{"compound": "LiCoMn₂O₆", "space_group": "C2/m", "method": "PBE+U", "formation enthalpy [eV atom⁻¹]": -1.80}
{"compound": "NaLiClBr", "space_group": "R3m", "method": "PET-MAD-S 1.6 (machine-learned potential)", "C44 [GPa]": 17.58, "polycrystalline Poisson's ratio ν (Hill average)": 0.265, "longitudinal sound velocity vl (polycrystalline) [km/s]": 4.122, "isotropic aggregate VS [km/s]": 2.332, "θD from elastic constants [K]": 278.5}
{"compound": "Pt₃PdSi₄", "space_group": "Pm", "system": "biaxial ε∥ = +2.25%, (010) plane", "method": "r2SCAN", "calculated energy gap [eV]": 0.00}
{"compound": "ordered FeSn₀.₅Si₀.₅", "space_group": "P6̄m2", "method": "PBE", "V/N [A^3/atom]": 15.1}
{"compound": "Fe₄PtNi₃", "space_group": "C2/m", "system": "biaxial ε∥ = +2%, (001) plane", "method": "PBEsol", "a [Å]": 8.993, "length of lattice vector b [Å]": 5.154, "cell parameter along the c axis [Å]": 4.357, "mass per unit volume [g cm⁻³]": 10.45, "mean nearest-neighbour (NN) spacing [Å]": 2.499, "shortest center-to-vertex distance in the Pt coordination polyhedron [Å]": 2.556}
{"compound": "In2Al4N3Sb3", "space_group": "P3m1", "system": "at 6 GPa", "method": "r²SCAN+rVV10", "calculated energy gap [eV]": 0.00}
{"compound": "rock-salt MgS", "space_group": "Fm3̄m", "system": "+1.8% shear deformation between [001] and [110]", "method": "GW (G0W0 from PBE)", "calculated energy gap [eV]": 4.03}
{"compound": "MoRhCo₂", "space_group": "P3m1", "method": "PBEsol", "V/N [A^3/atom]": 12.5}
{"compound": "PbSi₄C₅", "space_group": "R3m", "method": "PBE", "remark": "without LO-TO splitting", "ω_max(Γ) [cm-1]": 906}
{"compound": "LaGaSe₃", "space_group": "R3c", "method": "PBE", "calculated Eg^dir [eV]": 2.054}
{"compound": "InAlSb2", "space_group": "Pmn21", "system": "+0.75% biaxial strain in the (100) plane", "method": "PBE", "V/N [A^3/atom]": 33.7}
{"compound": "HfCoPdSi₂", "space_group": "Cmme", "method": "PBEsol", "V/N [A^3/atom]": 14.1}
{"compound": "Ta₃W₃Al₂C₄", "space_group": "P3̄m1", "method": "LDA", "DOS within ~0.4 eV of EF [states/eV per atom]": 0.461}
{"compound": "BaPbSn₂O₆", "space_group": "P4/mmm", "method": "PBEsol", "remark": "without LO-TO splitting", "ω_max(Γ) [cm-1]": 717}
{"compound": "ordered In₀.₂₅Ga₀.₇₅Te₀.₃₇₅Se₀.₆₂₅", "space_group": "P3m1", "system": "+1.2% shear deformation between [11̄00] and [0001]", "method": "r²SCAN+D3(BJ)", "calculated energy gap [eV]": 0.85}
{"compound": "MgCdGa4O8", "space_group": "F-43m", "system": "-2% biaxial strain in the (001) plane", "method": "LDA", "calculated Eg^dir [eV]": 2.434}
{"compound": "TaMoCN", "space_group": "P3m1", "system": "+1.2% shear deformation between [0001] and [11̄00]", "method": "revTPSS", "DOS within ~0.2 eV of EF [states/eV per atom]": 0.263, "Fermi-surface average of vF [10⁵ m/s]": 3.616}
{"compound": "MgCo₂Sn₂S₂", "space_group": "C2/m", "system": "biaxial ε∥ = -3%, (001) plane", "method": "PBE", "net magnetic moment μ [Bohr magnetons per atom]": 0.00}
{"compound": "ordered SnSe₀.₂₅Te₀.₇₅", "space_group": "P4/mmm", "method": "PBE", "C44 [GPa]": 16.94, "polycrystalline Poisson's ratio ν (Hill average)": 0.230, "longitudinal sound velocity vl (polycrystalline) [km/s]": 3.631, "isotropic aggregate VS [km/s]": 2.151, "θD from elastic constants [K]": 223.4}
{"compound": "YScAlN₃", "space_group": "P3m1", "system": "lattice fixed to that of YScGaN₃", "method": "r2SCAN", "calculated Eg^dir [eV]": 2.042}
{"compound": "wolframite-type GaTaO₄", "method": "MACE-MPA-0 (machine-learned potential)", "formation enthalpy [eV atom⁻¹]": -2.60}
{"compound": "CuSbCl₂I₂", "space_group": "P3m1", "method": "LDA", "DOS within ~0.2 eV of EF [states/eV per atom]": 0.652}
{"compound": "ordered In₀.₂₅Ga₀.₇₅Te", "space_group": "P3m1", "method": "PBE0", "calculated Eg^dir [eV]": 1.573}
{"compound": "Ti2GeO6", "space_group": "C222", "system": "+2.4% uniaxial strain along [100], other dimensions held", "method": "HSEsol", "calculated Eg^dir [eV]": 5.298}